First-principles data

| formula | space group | system | theory | result |
|---|---|---|---|---|
| ScCoSi | P4/nmm, tetragonal | at the lattice parameters of LuCoSi | r2SCAN | DOS within ~0.2 eV of EF 0.520 states/eV per atom |
| ordered GaP0.25As0.5Sb0.25 | I-4, tetragonal | - | GFN1-xTB (tight binding) | K0 59 GPa |